Task: estimate the DSH result for Al2 S2 Te1 (space group I4_1md).
Answer: onset of strong absorption (10 per μm) 4.261 eV, reflectance at 589 nm 16.06 %, refractive index at 589 nm 2.337, extinction coefficient at 589 nm 0.000, refractive index at 193 nm 3.101 and extinction coefficient at 193 nm 1.351

Q: What does DFT-r2SCAN give for ordered Sn0.5Ge0.5Se2 (space group I-4) (3/3 superlattice)?
A: The onset of strong absorption (10 per μm) is 2.325 eV, the reflectance at 589 nm is 28.88 %, the refractive index at 589 nm is 3.323, the extinction coefficient at 589 nm is 0.032, the refractive index at 193 nm is 1.865 and the extinction coefficient at 193 nm is 1.761.

Task: estimate the WC result for CaBiSbO4 (space group Cm) (1 + 1 superlattice).
Answer: onset of strong absorption (10 per μm) 3.215 eV, reflectance at 589 nm 19.59 %, refractive index at 589 nm 2.588, extinction coefficient at 589 nm 0.003, refractive index at 193 nm 2.095 and extinction coefficient at 193 nm 1.648

Task: estimate the DFT-PBEsol result for As1 O1 Y1 Zn1 (space group P4/nmm).
Answer: onset of strong absorption (10 per μm) 2.272 eV, reflectance at 589 nm 38.61 %, refractive index at 589 nm 4.271, extinction coefficient at 589 nm 0.209, refractive index at 193 nm 1.237 and extinction coefficient at 193 nm 1.883